Computed values

Compound, Case, Method, Remark, Ground-state Bader charge of Hf [e], Range of initial-state Hf 4f7/2 core-level shifts among like atoms (max − min) [eV]
pristine (-111) facet of m-HfO2, "surface Hf atom (bonded to 6 O, and to O of the adsorbate; 0.9 Å below the adsorbate-free surface's top heavy atom; one of 3 alike) beside reacted dicobalt hexacarbonyl tert-butylacetylene (rearranged), coverage 0.76 per nm²", r²SCAN on r²SCAN+rVV10 geometries, other products may be lower, 2.65, 0.17